Cd5HgO6 (space group C2/m) was studied in PBEsol+D3 (remark: doubtful: it includes the strain energy of another functional's geometry), where its HgO–CdO mixing energy (C2/c endmembers as reference) equals -12.53 meV/atom.
CdHg5O6 (space group P-1) was studied in r2SCAN+D4 (remark: doubtful: it includes the strain energy of another functional's geometry), where its HgO–CdO mixing energy (C2/c endmembers as reference) equals 17.92 meV/atom.